Within r2SCAN meta-GGA, A15 Ta3Ge (space group Pm-3n) is found to have a V/N of 17.1 Å3/atom.